Ta3VPd4 in I4mm was studied in PET-OMat-S (machine-learned potential), where its bulk elastic modulus equals 189 GPa. MgRuSn intermetallic in Pmmm was studied in HISS, where its bulk elastic modulus equals 109 GPa.